Calculated properties

DFT (r2SCAN) predicts that a two-dimensional (2D) nanosheet of Ni₂SeS₃ (space group P3̄m1, trigonal) (thickness 1 layer) has a computed min. direct gap of 1.042 eV.
hybrid DFT (HSE06) predicts that the Ag₂H₂F₅ (100) surface (space group Immm, orthorhombic) (7.1-Å-thick slab) has a computed min. direct gap of 1.159 eV.
HISS predicts that the HgTl₂Se₂ (010) surface (space group Pbam, orthorhombic) (22.8-Å-thick slab) has a computed min. direct gap of 1.728 eV.
DFT (r2SCAN) gives the (010) surface of In2Al3PAs4 (space group Cm) (4.1 Å film) a computed min. direct gap of 2.249 eV.